Computed values

crystal, symmetry, case, method, remark, result
rhombohedral Pb₃In₄O₉, "R32, no. 155", -, DD-RSH-CAM, -, theoretical energy band gap 3.38 eV
PuSi, Fm-3m, -, r²SCAN, not the ground state; doubtful, Voigt–Reuss–Hill shear modulus 15.61 GPa; Young's modulus (Voigt–Reuss–Hill average) 41.93 GPa; Poisson's ratio (Voigt–Reuss–Hill average) 0.343
Mg6Pd2AlGa, Pmm2, -0.5% uniaxial strain along [010], HSE12s, -, theoretical energy band gap 0.00 eV
monoclinic In₅Ga₃P₈, "C2/m, no. 12", -, BEEF-vdW, doubtful, N(E) within ~0.4 eV of E_F 0.455 states/eV per atom
tetragonal ZrTa₂Fe₃, "P4/mmm, no. 123", -, HSE06, doubtful, E_f 0.06 eV per atom
MgLa2CoAg, P4/mmm, -, MACE-MPA-0 (machine-learned potential), without LO-TO splitting, maximum zone-center phonon frequency (no LO-TO splitting) 336 cm-1
monoclinic Ag₂SnSbSe₄, "P2/m, no. 10", -3.6% equibiaxial strain in (001), LDA (VWN), -, N(E) within ~0.2 eV of E_F 0.214 states/eV per atom
trigonal Ge₂Zn₂SeTe₃, "P3m1, no. 156", -, r2SCAN+rVV10, -, cell volume per atom 31.9 Å³ per atom